formula	symmetry	case	theory	remark	net spin moment of the cell [μB]	largest spin moment on one atom [μB]
SiGe	P-3m1, no. 164	neutral V_Ge defect (next to 1 Ge and 3 Si), biaxial ε∥ = -1.2% on (0001), 32 atoms/cell	optB88-vdW	doubtful	0.148	0.009
spinel CdCr2Se4	Fd-3m	neutral Cd-on-Cr antisite, 28-atom cell	DFT (LDA)	-	20	3.274